[HSE06 hybrid DFT] copper aluminum telluride (Pmc21, No. 26): formation energy = -0.5 eV/atom
[r2SCAN meta-GGA] Ta2Ti2O9 (C2/c, No. 15): formation energy = -3.2 eV/atom